Crystal	Space group	Method	Largest atomic moment [μB]	Magnetisation [T]	Lead of parallel spins over the best other order [meV per magnetic atom]
Fe4O5	Cmcm	r2SCAN+U	3.96	0.00	-90